titanium gallium silicide Ti2GaSi, (010)-oriented film, slab thickness of about 10 Å, indexed in the ordered cell, Ga atoms nearest the surface replaced with Al | GGA-PBE | magnetic moment: 0.2 μB/atom
ZnTiAs2S8 (space group C2) | r2SCAN+D3(BJ) (remark: doubtful) | average electron effective mass: 1.03 mₑ
InAlMg2P2O10 (space group P21), neutral interstitial lithium, 32-atom supercell, elemental reference states | MS2 (remark: doubtful: it includes the strain energy of another functional's geometry) | formation energy E_f: -0.2 eV
potassium mercury bismuth antimonide K2Hg2BiSb (space group P-6m2), silver dopant on a mercury site (next to 3 Sb), 1 in every 8 substituted | PET-OMat-S (machine-learned potential) | energy of substitution: 0.3 eV
CoNiCu intermetallic (space group Imm2), (100) slab, t_film = 3.7 Å | GGA-PBEsol | magnetic moment: 0.9 μB/atom
Zn4SSeTe2 (space group P3m1) | r²SCAN | lattice parameter a: 4.119 Å | unit-cell edge length c: 13.50 Å
scandium vanadium nitride Sc2VN3 (space group P-3m1) | GGA-PBE | K_0: 233 GPa
cerium palladium silicide CePd2Si2 (space group I4/mmm), gallium dopant on a silicon site, (001)-oriented, in-plane biaxial strain of -1.6%, 1 of 10 sites doped | GGA-PBEsol | lattice parameter a: 4.066 Å | unit-cell edge length c: 10.22 Å | ⟨d⟩ from the doped site to its 5 NNs: 2.489 Å | relative change in mean atomic volume: 0.594 %